a-InGaO (In:Ga = 1:5), Ga atom (with a share of the trapped electrons; neighbours O at 1.93, 1.96 and 2.00 Å; nearest metal Ga at 2.62 Å; 1.3 Å from the defect) at an O vacancy (charge 0; the missing O was bonded to 1 In and 2 Ga; nearest metals Ga at 1.3 Å, Ga at 1.4 Å, In at 2.6 Å, Ga at 3.3 Å and In at 3.7 Å); HSE06 ΔSCF on r²SCAN geometries (remark: not checked against measurements; a learned potential made the glass); core-level Ga 2p binding-energy shift (relative to its element's mean in the defect-free film): -0.27 eV
amorphous Ga₂O₃, Ga atom (with a share of the trapped electrons; neighbours O at 1.91, 2.03, 2.05 and 2.19 Å; nearest metal Ga at 2.51 Å; 1.6 Å from the defect) at an O vacancy (charge 0; the missing O was bonded to 3 Ga; nearest metals Ga at 1.6 Å, Ga at 1.6 Å, Ga at 2.7 Å, Ga at 3.1 Å and Ga at 3.6 Å); r²SCAN ΔSCF (remark: not checked against measurements; a learned potential made the glass); core-level Ga 2p binding-energy shift (relative to its element's mean in the defect-free film): -0.37 eV
a-GaZnO (Ga:Zn = 5:1), Ga atom (neighbours O at 1.81, 1.83 and 1.83 Å; H at 1.62 Å; nearest metal Ga at 2.93 Å; 1.62 Å from the defect) at an O vacancy holding one H (charge +1; as H on metal; the missing O was bonded to 3 Ga; nearest metals Ga at 1.6 Å, Ga at 1.9 Å, Ga at 2.3 Å, Ga at 3.2 Å and Ga at 3.6 Å); LAK ΔSCF on r²SCAN geometries (remark: not checked against measurements; a learned potential made the glass; includes a lasting rearrangement of the glass; without the cell's charged background, about 0.2 eV higher per unit of positive charge); core-level Ga 2p binding-energy shift (relative to its element's mean in the defect-free film): 0.05 eV
amorphous indium gallium zinc oxide with an atomic ratio of In:Ga:Zn = 1:4:1, Ga atom (neighbours O at 1.83, 1.83, 1.85 and 1.89 Å; nearest metal Zn at 2.96 Å), pristine, quenched model 4; r²SCAN ΔSCF (remark: not checked against measurements; a learned potential made the glass); core-level Ga 2p binding-energy shift (relative to its element's mean in the defect-free film): -0.35 eV
a-InGaO (In:Ga = 1:2), Ga atom (neighbours O at 1.87, 1.92, 1.96 and 2.00 Å; H at 1.70 Å; nearest metal In at 3.05 Å; 1.7 Å from the defect) at an O vacancy with one H 2.7 Å away (charge -1; as H on metal; the missing O was bonded to 1 In and 2 Ga; the metals nearest to the vacant site are Ga at 0.8 Å, In at 2.3 Å, Ga at 2.8 Å, Ga at 3.2 Å and Ga at 3.5 Å); HSE06 ΔSCF on r²SCAN geometries (remark: not checked against measurements; a learned potential made the glass; metals trap two of the electrons, and in HSE06 such forms are almost never as stable as charge +1; without the cell's charged background, about 0.2 eV higher per unit of positive charge); core-level Ga 2p binding-energy shift (relative to its element's mean in the defect-free film): -0.29 eV